Calculated properties

- reaction Ti(N(CH3)2)2Cl2* → Ti(N(CH3)2)2Cl* + Cl* on Al-terminated γ-TiAl(110) precovered with 3.7 N(CH3)2 per nm², lateral cell area: 1.37 nm²: rev-vdW-DF2 (remark: the program warned about an electronic state; the layer rearranges into a higher form than its reference, and a lower one may exist) length of the breaking Ti-Cl bond in the transition state 3.18 Å, abs(ν_imag) at the TS, rigid slab 37 cm^-1, net Bader charge of the adsorbate at the transition state -1.28 e, zero-point energy contribution to the forward activation barrier 0.07 eV